orthorhombic In2O3 in Pbcn, orthorhombic, +4.5% equibiaxial strain in (001) / PBE0 / computed smallest valence-to-conduction band gap at the same k-point: 2.668 eV; vs experimental value: unstrained In2O3 (bixbyite, Ia-3): band gap 2.9 eV (direct)